GGA-PBEsol predicts that BaCaMnCoO5 in I4/mmm (remark: doubtful) has an energy of mixing from BaCaMn2O5 and BaCaCo2O5 in the P4/mmm structure of -11.87 meV/atom.